orthorhombic ordered Cs0.5Rb0.5S (Imm2), Se at the S position, 6.25% Se doping by r2SCAN => calculated widest gap in the density of states around E_F 1.982 eV, calculated E_LUMO − E_HOMO 1.982 eV
tetragonal Cr7V (I4/mmm) by HSE06 => calculated VBM–CBM gap 0.00 eV